First-principles data

1. AgZnAl (#11): the RPA on formation and cohesion (on r²SCAN's orbitals) formation energy by the RPA -0.03 eV per atom, cohesive energy by the RPA 2.38 eV per atom